First-principles data

| compound | system | functional | remark | vibrational frequency in the harmonic approximation [cm-1] | Morse-estimated fundamental ν_01 [cm-1] | harmonic wavenumber after deuteration (H → D) [cm-1] |
|---|---|---|---|---|---|---|
| α-cristobalite SiO2(101) with a single-silanol density of 4.9 nm⁻² | band of the O-H stretch of OH bonded to Hf (the 2nd highest in wavenumber of 3 such; one mode per cell) at the reacting site before the step Hf-O-H* + HfCl4 → Hf-O-HfCl3* + HCl (earlier: HfCl4 binds at O-H and loses Cl as HCl, then H2O replaces the grafted group's Cl with OH, releasing HCl (three times)), 1.6 nm² cell | r2SCAN+rVV10 | such values missed their lab check in r2SCAN+rVV10 | 3852 | 3667 | 2806 |